Simulation summary

HSE06 gives triclinic AgAlHBr3 in P1 (remark: doubtful) a hole conductivity effective mass (directional harmonic mean) of 2.033 m_0.
HSE06 gives tetragonal SrCuMnGe2 in I-4m2 a density of electronic states g(E) within roughly 0.2 eV on either side of the Fermi level of 0.218 states/eV per atom, a spin polarization near the Fermi level of 28.85 %, a Hill-averaged shear modulus GH of 49.15 GPa, a Hill Young's modulus EH of 118.1 GPa, an elastic stiffness constant C11 of 135.7 GPa and an elastic stiffness constant C12 of 20.89 GPa.